We ran r2SCAN+rVV10//rev-vdW-DF2 on the cleavage of one Cl atom from adsorbed ScCl2 to form ScCl* and Cl* on the Sc/Si termination of ScSi(010) (axes chosen so that c < a < b) (remark: the same calculation in rev-vdW-DF2 missed its lab check; the program warned about an electronic state; no saddle was found on the path) and found that its barrier along the proposed path, relative to the adsorbed reactant is 0.99 eV.
When the reaction HfCl4 → HfCl3* + Cl* (dissociative adsorption) on bare rutile SnO2(110) (1.29 nm² cell) is calculated with r2SCAN+rVV10 (remark: sensitive to the slab's thickness; the saddle may be that of another motion), the zero-point vibrational energy (ZPVE) correction to the barrier height, measured from the adsorbed state is -0.02 eV and the ZPE contribution to the saddle-point energy relative to the separated reactants is 0.02 eV.
When wurtzite AlN co-doped with Li (16.7% of cation sites) and P (16.7% of cation sites) (stress-free, one quasi-random Al32Li8P8N48 cell) is calculated with r2SCAN+rVV10, the average Born effective charge of Al perpendicular to the c axis is 2.62 e, the mean Z*∥(Al), parallel to c is 2.77 e, the average Born effective charge of Li perpendicular to the c axis is 0.92 e, the mean Z*∥(Li), parallel to c is 0.99 e, the average Born effective charge of P perpendicular to the c axis is 3.52 e and the mean Z*∥(P), parallel to c is 3.49 e.
We ran ωB97M-V//ωB97X-D3(BJ) on the gas-phase abstraction WOF4 + CH3 → WOF3 + CH3F and found that its κ_Eckart (highest TS, 100 °C) is 2.2, its κ_Eckart (highest TS, 200 °C) is 1.6, its κ_Eckart (highest TS, 300 °C) is 1.4 and its κ_Eckart (highest TS, 400 °C) is 1.3.
We ran rev-vdW-DF2//r2SCAN+rVV10 on the reaction [C4H7O]* + Ru(tmm)(CO)3 → [C4H7O]Ru(tmm)(CO)2* + CO (Ru(tmm)(CO)3 = tricarbonyl(trimethylenemethane)ruthenium) at a full inhibitor layer of butanal (bound by butanal → C4H7O* + ½ H2; 3.8 per nm²), less one molecule per cell, on bare Ru(0001) (1.57 nm² cell) (remark: not checked against measurements; from a constrained structure, not a true saddle) and found that its ETS relative to the separated reactants is -0.33 eV.
We ran r2SCAN+rVV10 on a 4-atom tungsten nucleus on clean θ-TaN(0001) (Ta-terminated) (lowest form found, unreacted with the surface) (remark: this method missed its lab check; the program warned about an electronic state; the slab's magnetism may be an artefact) and found that its energy gain per atom on clustering of isolated adatoms (positive if clustering is favourable) is 0.69 eV, its single-atom removal energy, referenced to an isolated adatom on the surface is 1.27 eV, its excess energy per atom relative to the bulk metal is 1.18 eV, its average energy per atom needed to remove all atoms of the cluster from the surface to vacuum as free atoms is 7.18 eV and its fragmentation energy, N → 2 + 2 atoms, both fragments adsorbed is 1.08 eV.
We ran binary-encounter-Bethe (BEB) theory on Hartree-Fock orbitals with an ωB97M-V threshold on gaseous PEt2 (name: diethylphosphorus) (remark: not checked against measurements) and found that its total electron ionization cross section at 50 eV is 14.3 Å², its total electron ionization cross section at 70 eV is 14.9 Å², its total electron ionization cross section at 100 eV is 14.2 Å², its total electron ionization cross section at 200 eV is 11.0 Å², its total electron ionization cross section at 500 eV is 6.32 Å² and its total electron ionization cross section at 1000 eV is 3.80 Å².
When the reaction HfCl4 → HfCl3* + Cl* at a full inhibitor layer of 2,2,6,6-tetramethyl-3,5-heptanedione (enol) (bound by Hthd → C11H19O2* + ½ H2; 1.3 per nm²), less one molecule per cell, on bare copper(111) (1.48 nm² cell) is calculated with rev-vdW-DF2//r2SCAN+rVV10 (remark: not checked against measurements), the ETS relative to the separated reactants is -0.91 eV, the ETS − EIS, with the adsorbed state as initial state (IS) is 0.13 eV, the change in transition-state energy on inhibition, inhibited minus uninhibited, most favourable site on each surface is -0.27 eV and the ΔE_rxn (separated reactants → adsorbed products) is -0.98 eV.
We ran PBEsol on Hf0.5Zr0.5O2 in the tetragonal P42/nmc structure with Sc replacing 6.25% of the cations, charge-balanced by vacancies on 1.56% of the O sites (clamped to the polar phase's (001) plane at -1% biaxial strain, in its own lowest orientation, one quasi-random Hf15Zr15Sc2O63 cell) (remark: not checked against measurements) and found that its average ion-clamped dielectric constant ε∞ is 5.34.
We ran transition-state theory with Eckart tunneling on r2SCAN-D4//ωB97X-D3(BJ) on the gas-phase reaction Al(CH3)3 + SiH(OSiH3)3 → Al(Si(OSiH3)3)(CH3)2 + CH4 (second reactant: a molecular model of a hydride; surface modeled: silica) (remark: not checked against measurements) and found that its log10 rate constant (cm3 molecule-1 s-1, 100 °C, high-P limit) is -30.5, its log10 rate constant (cm3 molecule-1 s-1, 200 °C, high-P limit) is -27.2, its log10 rate constant (cm3 molecule-1 s-1, 300 °C, high-P limit) is -25.0 and its log10 rate constant (cm3 molecule-1 s-1, 400 °C, high-P limit) is -23.4.
We ran scalar-relativistic ωB97M-V on a single gas-phase pair of neutral Na and Xe atoms (lowest electronic state found, relative to the separate atoms) (remark: not checked against measurements) and found that its E_int at R = 0.6 Å is 676.4 eV, its E_int at R = 0.7 Å is 423.4 eV, its E_int at R = 0.8 Å is 264.2 eV, its E_int at R = 0.9 Å is 166.4 eV, its E_int at R = 1 Å is 108.1 eV and its E_int at R = 1.1 Å is 73.09 eV.
When amorphous indium gallium zinc oxide (In:Ga:Zn = 4:2:3 in atomic ratio) with interstitial oxygen (at a site where it rests at charge 0 as a peroxide ion, with O bonded to Ga at 1.96 Å, In at 2.19 Å, and O bonded to In at 2.09 Å, Zn at 2.19 Å, In at 2.64 Å, Fermi level at the conduction band minimum, against ½O2) is calculated with r2SCAN (remark: a learned potential made the glass; not checked against measurements, and a related check on crystals missed; one site in one model), the formation energy in charge state 0 is 1.09 eV.
We ran DLPNO-CCSD(T)/CBS//B3LYP-D4 plus ωB97M-V/SMD solvation on H3O⁺-mediated Si–N hydrolysis in the SiN_x cluster model Si(NH2)3-NH2 in aqueous acid (3 further explicit waters, etchant at 1 mol/L, associative path) (remark: this method missed its lab check) and found that its Gibbs energy change ΔG for forming the prereaction complex from the separated reactants at 25 °C is -25.6 kJ/mol, its Gibbs free energy of the first transition state (Si-O bond formation) relative to the separated reactants at 25 °C is 1.3 kJ/mol, its relative free energy ΔG of the adduct IM1 at 25 °C (separated reactants taken as zero) is -14.8 kJ/mol, its Gibbs energy ΔG at 25 °C of transition state 2 (3 hydrogen transfers) referenced to infinitely separated reactants is 0.1 kJ/mol, its ΔG of the second intermediate vs. separated reactants (adduct, 25 °C) is -92.2 kJ/mol and its relative Gibbs energy of TS3 (Si-N scission, 25 °C, separated reactants = 0) is -49.0 kJ/mol.
When the reaction RhH(PF3)3* → RhH(PF3)2* + PF3* on Si-terminated MnP-type RhSi(011) (axes b < a < c) is calculated with RPBE//rev-vdW-DF2 (remark: this method puts whole depositions too far uphill), the reaction energy with each species adsorbed separately is -0.67 eV.
We ran scalar-relativistic r2SCAN on a single gas-phase pair of neutral Li and Al atoms (lowest electronic state found, relative to the separate atoms) (remark: not checked against measurements) and found that its E_int at R = 2 Å is 0.011 eV and its E_int at R = 2.2 Å is -0.601 eV.
When Mg/O co-substituted zinc-blende Al0.67Sc0.33N with cation-site Mg and anion-site O fractions of 2.08% and 2.08% respectively (stress-free, one quasi-random Al31Sc16MgN47O cell) is calculated with HSE06 on r2SCAN+rVV10 geometries (remark: not checked against measurements), the ΔE vs. wurtzite (B4) is 111.3 meV per formula unit.
We ran r2SCAN+rVV10 on the reaction Si-O + H2O → Si-OH + H-O of one molecule with one Si-O bond in borophosphosilicate glass (BPSG) with 3 B and 2 P atoms per 14 Si atoms (Si28B6P4O75 cell) (at one 1.62 Å bond picked as typical, with the attacked Si bonded to 4 O, and the leaving O to 2 Si at an angle of 143° to the bond, in the product) (remark: the glass is a bond-switching model) and found that its interatomic distance from the attacked Si center to the leaving-group O is 3.49 angstrom, its d(Si–O) between the attacked atom and the O from the molecule is 1.63 angstrom, its d(O_molecule–H_transferred) is 2.36 angstrom and its d(O_leaving–H_transferred) is 0.96 angstrom.
When an In atom (bonded to 6 O at 2.07 to 2.28 Å) in amorphous In2O3 (defect-free, quenched sample 4) is calculated with LAK on r2SCAN geometries (remark: such values missed their lab check, which had only other elements; a learned potential made the glass), the ¹¹⁵In quadrupolar coupling constant C_Q is -190 MHz.
We ran HSE06 on r2SCAN+rVV10 geometries on t-ZrO2 (space group P42/nmc) co-doped with 12.5% Gd and 6.25% Ce on cation sites plus 3.12% compensating V_O per O site (stress-free, one quasi-random Zr26Gd4Ce2O62 cell) (remark: the same calculation in r2SCAN+rVV10 missed its lab check) and found that its relative energy with respect to the monoclinic phase is -9.5 meV per formula unit.
When the gas-phase dissociative electron attachment e⁻ + SiH(OSiH3) → Si(OSiH3)⁻ + H is calculated with ωB97M-V//ωB97X-D3(BJ) (remark: not checked against measurements), the thermochemical threshold Eth(0 K) is 2.52 eV.
When an O vacancy with added S near the interface of amorphous HfO2 on amorphous In3GaZn2O8 (0.5 Å into the amorphous In3GaZn2O8 from interface 1) is calculated with HSE06 (remark: one site in one model; a lower structure may be missing; includes a wider rearrangement of the stack; not checked against measurements), the passivation reaction energy (negative if exothermic) exchanging atoms with orthorhombic S8 (Fermi level at mid-gap of amorphous In3GaZn2O8) is -0.34 eV and the E_pass for H2S passivation with H2 evolution, negative if exothermic, EF = midgap of amorphous In3GaZn2O8 is 0.09 eV.
We ran optB88-vdW//rev-vdW-DF2 on NH3/CoSi(100), Co/Si-terminated surface (1.17 nm² cell) (remark: not checked against measurements) and found that its integral adsorption energy per adsorbate at 0.9 nm⁻² (negative if bound) is -1.21 eV, its integral adsorption energy per adsorbate at 3.4 nm⁻² (negative if bound) is -1.03 eV and its integral adsorption energy per adsorbate at 5.1 nm⁻² (negative if bound) is -0.91 eV.
We ran r2SCAN+rVV10 on rescaled r2SCAN geometries on carbon interstitial migration in Al3 Ni2 [No. 164] (remark: not checked against measurements) and found that its classical (001) in-plane migration barrier (no ZPE) is 0.51 eV and its activation energy for migration in the (001) plane including r2SCAN zero-point energy is 0.47 eV.
When the aqueous-phase reaction between HF and Zr(OH)3(OHf(OH)3) producing HfF(OH)3 and Zr(OH)4 (undissociated molecules at 1 mol/L in pure water, no explicit solvent) is calculated with ωB97M-V/SMD//B3LYP-D4 (remark: checked against only a few measurements; the continuum hydrates HF too weakly), the ΔG of reaction (25 °C) is -51.3 kJ/mol and the electronic energy of reaction is -28.4 kJ/mol.